DFT results

amorphous InZnO_x (In/Zn = 2/1), In atom (bonded to 5 O; to 6 O without the defect; 2.44 Å from the defect) at an O vacancy with one H 2.7 Å away (charge -1; as H on metal; the missing O was bonded to 3 In and 1 Zn; the metals nearest to the vacant site are In at 1.5 Å, In at 2.1 Å, Zn at 2.2 Å, In at 2.4 Å and In at 3.7 Å) by HSE06 on r²SCAN geometries (remark: such values missed their lab check, which had only other elements; a learned potential made the glass; it may ionize in a larger cell; metals trap two of the electrons, and in HSE06 such forms are almost never as stable as charge +1) -> C_Q (e²qQ/h) of ¹¹⁵In 233 MHz
amorphous InGaO_x (In/Ga = 1/2), In atom (bonded to 5 O at 2.10 to 2.17 Å), defect-free quenched configuration #5 by r²SCAN (remark: such values missed their lab check, which had only other elements; a learned potential made the glass) -> C_Q (e²qQ/h) of ¹¹⁵In 185 MHz, EFG asymmetry parameter η 0.62
In-Ga-Zn oxide (amorphous, 2:1:3 metal atomic ratio), In atom (bonded to 6 O; 3.15 Å from the defect) at interstitial H (charge +1; as a hydroxyl; nearest metals In at 2.6 Å, Ga at 2.6 Å, In at 2.7 Å, In at 3.1 Å and In at 3.2 Å) by LAK on r²SCAN geometries (remark: such values missed their lab check, which had only other elements; a learned potential made the glass; includes a lasting rearrangement of the glass) -> C_Q (e²qQ/h) of ¹¹⁵In 262 MHz
amorphous In-Ga-Zn oxide (In:Ga:Zn = 4:1:1), In atom (bonded to 5 O; 3.08 Å from the defect) at an O vacancy holding one H (charge +1; as H on metal; the missing O was bonded to 3 In; nearest metals In at 2.1 Å, In at 2.3 Å, In at 2.5 Å, In at 3.1 Å and In at 3.2 Å) by HSE06 on r²SCAN geometries (remark: such values missed their lab check, which had only other elements; a learned potential made the glass) -> C_Q (e²qQ/h) of ¹¹⁵In 341 MHz